First-principles data

Formula	Space group	System	Functional	Remark	Result
tetragonal Co8 Pd1	I4/mmm	point defect Ru_Co (next to 10 Co and 2 Pd), 1 out of 24	DFT-r2SCAN	doubtful	total spin moment per cell 44.88 μB
rhombohedral Sc1 Se8 Zr4	R-3m	neutral point defect Ar_i, 26-atom supercell	DFT-HSE06	-	density of electronic states g(E) within roughly 0.4 eV on either side of the Fermi level 0.329 states/eV per atom
orthorhombic ordered Mg0.5Cd0.5O	Pmmn	(001) surface plane, film 12.8 angstroms in thickness	DFT-r2SCAN	-	ionization potential 5.01 eV
orthorhombic Cd1 Pb2 Se1 Te2	Imm2	(010) surface plane, film 6.2 angstroms in thickness	DFT-r2SCAN	-	ionization potential 4.68 eV